Crystal  Symmetry  Case  Theory  Result
tetragonal As1 Ge1 Ni5  P4/mmm, #123  neutral vacancy on the germanium sublattice, 28-atom supercell  PBEsol+DMFT  largest long-lived d-shell local moment in the paramagnetic state 0.063 μ_B; instantaneous d-shell moment (maximum over sites) 1.002 μ_B
orthorhombic Cd2 S3 Se2 Zn3  Imm2, #44  (100) face, thickness t = 4.0 Å  WC  VBM depth below vacuum 5.82 eV